Computed values

HSE06 predicts that MgO$_{5}$Te$_{2}$ (010) in Pbcn, #60 (top layer MgO$_{3}$, then 2 Te, from the bulk band edges) has a valence band maximum below the vacuum level of 6.52 eV.
r2SCAN predicts that Mn$_{2}$Sb$_{3}$Te (001) in Pm, #6 (top layer Te, then Mn) has a work function Φ of 4.81 eV.